Calculated properties

Calculations on a two-dimensional structure of ordered Hf₀.₇₅Ti₀.₂₅SSe in Cm (2 layers) with HSE06+D3 yield a computed band gap of 1.01 eV. With GAM, we obtain for a sheet of TiSnS3Se in Cm (2 layers) a computed band gap of 0.00 eV. Calculations on a (112̄0)-oriented YScO₂ surface in R3̄m (10.6 Å film) with r2SCAN+D3(BJ)-ATM yield a computed band gap of 0.00 eV. Calculations on a (112̄0)-oriented Ca₂LuSbO₆ surface in R3̄ (11.4 Å film) with DFT (r2SCAN) yield a computed band gap of 2.84 eV. Calculations on Sr₄Po₃S in Pm3̄m with hybrid DFT (HSE06) yield a computed band gap of 2.45 eV. Calculations on the (010) surface of FrZnI3 in Cmc21 (14.7 Å film) with hybrid DFT (HSE06) yield a computed band gap of 4.15 eV. Calculations on GaBN₂ in P4̄m2 with DD-r2SCANH yield a computed band gap of 4.95 eV. With hybrid DFT (HSE06), we obtain for a film, in (100) orientation, of Y₂NBi (about 11 Å thick (on the ordered crystal's own axes), with Lu for the outermost Y) (remark: doubtful: the k-points may have missed a band edge, or a crossing of bands) a computed band gap of 0.16 eV. With hybrid DFT (HSE06), we obtain for a (101)-oriented Hf₄TaN₄ surface in I4/m (11.4 Å film) a computed band gap of 0.00 eV. Calculations on a (001)-oriented BaIr₂ surface in P4₃32 (10.0 Å film) with hybrid DFT (HSE06) yield a computed band gap of 0.00 eV. With DFT (r2SCAN), we obtain for Pd2Pt3Te in C2/m a computed band gap of 0.00 eV. With MVS, we obtain for a (100)-oriented LiSrBi surface in P4/nmm (4.8 Å film) a computed band gap of 1.23 eV. Calculations on a film, in (100) orientation, of TiWCu (about 8 Å thick (on the ordered crystal's own axes), with Pt for the outermost Cu) with hybrid DFT (HSE06) yield a computed band gap of 0.00 eV. With hybrid DFT (HSE06), we obtain for a film, in (110) orientation, of Nb₂IrPd (about 8 Å thick, with V for the outermost Nb) a computed band gap of 0.00 eV. Calculations on a (100)-oriented Mn₂CrCGe surface in I4/mcm (5.2 Å film) with DFT (PBEsol) (remark: doubtful) yield a computed band gap of 0.00 eV. With hybrid DFT (HSE06), we obtain for a (101̄0)-oriented La₂Zn₃Al₆ surface in P6̄2m (6.7 Å film) a computed band gap of 0.00 eV. With vdW-DF-cx, we obtain for a two-dimensional structure of ordered In₀.₇₅Ga₀.₂₅Se a computed band gap of 1.45 eV. Calculations on the (111) surface of K2IrBr6 in Fm-3m (17.6 Å film) with hybrid DFT (HSE06) yield a computed band gap of 0.00 eV. With hybrid DFT (HSE06), we obtain for the (010) surface of Pb5CdSe6 in C2/m (19.1 Å film) a computed band gap of 1.12 eV. Calculations on a (001) film of Ti2Nb (about 13 Å thick, with Hf for the outermost Ti) with hybrid DFT (HSE06) yield a computed band gap of 0.00 eV. Calculations on a (001)-oriented Pb₄CdS₅ surface in Immm (10.3 Å film) with vdW-DF3-opt1 yield a computed band gap of 0.00 eV. With BLYP, we obtain for ZrIrAlGa in Cmc21 a computed band gap of 0.00 eV. With hybrid DFT (HSE06), we obtain for Li₄UO₅ in I4/m a computed band gap of 4.14 eV. Calculations on a two-dimensional structure of ordered Zr₀.₅Ti₀.₅SSe with GFN1-xTB (tight binding) yield a computed band gap of 0.25 eV.